baddeleyite (ZrO2), Cl-vacancy pair (Cl_{O}–Va_{O}), charge 0, spin 1/2, on the O site with 3 Zr at a mean 2.09 Å and the O site with 3 Zr at a mean 2.09 Å, about C1 symmetry, nucleus: Zr with 5 O at 2.11 to 2.34 Å and 1 Cl at 2.42 Å, with the most spin
functional: DD-PBE0 on HSE06 geometries
remark: hardly checked against measurements for such a metal; much of the isotropic part may be the PAW potential's error; the isotropic part is numerically unsure by about 3 MHz; the orbital term is left out, and may be large; the isotropic part lacks core polarization
a_iso(⁹¹Zr): 44.4 MHz